| Crystal | Case | Method | Remark | Result |
|---|---|---|---|---|
| CH₂NH₂ on Al-terminated NiAl(100) | - | rev-vdW-DF2 | - | net Bader charge on the adsorbate -0.84 e; work function change on adsorption (one adsorbate per 1.0 nm²) -0.58 eV; highest harmonic wavenumber of the adsorbate 3356 cm-1 |
| adsorbed SiH₂CH₃ on NiSi(111) (mixed Ni/Si termination, CH₂CHCH₂ precoverage 1.7 nm⁻²) | A = 1.16 nm² | rev-vdW-DF2 | - | net Bader charge on the adsorbate 0.04 e; work function change on adsorption -0.03 eV; highest harmonic wavenumber of the adsorbate 3017 cm-1 |
| 1,3-C6H8 on CH₂CHCHCH₂-precovered Ru(0001) (2.0 nm⁻²) | 1.02 nm² cell, chd: 1,3-cyclohexadiene | rev-vdW-DF2 | - | net Bader charge on the adsorbate -0.43 e; work function change on adsorption -0.37 eV; highest harmonic wavenumber of the adsorbate 3039 cm-1 |
| MeOH adsorbed on GaN(0001), with three F for every four top Ga atoms | coverage 0.95 per nm², intact | r²SCAN+rVV10 | the slab has an unscreened polarization field; a bond of the surface opens | net Bader charge on the adsorbate 0.12 e; vacuum level shift on adsorption -0.26 eV |
| CHOH on Ir(111) with 2.5 Me-amd nm⁻² preadsorbed | 1.61 nm² cell, Me-amd: N,N'-dimethylacetamidinate | rev-vdW-DF2 | - | net Bader charge on the adsorbate -0.22 e; work function change on adsorption 0.05 eV; highest harmonic wavenumber of the adsorbate 3230 cm-1 |
| NH₂NH on CO-precovered Mo(110) (12.5 CO/nm²) | A = 1.12 nm² | rev-vdW-DF2 | - | net Bader charge on the adsorbate -0.29 e; work function change on adsorption -0.06 eV; highest harmonic wavenumber of the adsorbate 3323 cm-1 |
| atomic H adsorbate on the Si termination of Mo₃Si(110) after preadsorption of Mo to an areal density of 17.7 atoms/nm² | A = 1.35 nm² | rev-vdW-DF2 | - | net Bader charge on the adsorbate -0.47 e; work function change on adsorption 0.10 eV; highest harmonic wavenumber of the adsorbate 1186 cm-1 |
| CH₃CH(CH₃)OH on Rh(111) with 2.5 Me-amd nm⁻² preadsorbed | 1.57 nm² cell, Me-amd: N,N'-dimethylacetamidinate | rev-vdW-DF2 | - | net Bader charge on the adsorbate -0.08 e; work function change on adsorption 0.18 eV; highest harmonic wavenumber of the adsorbate 3297 cm-1 |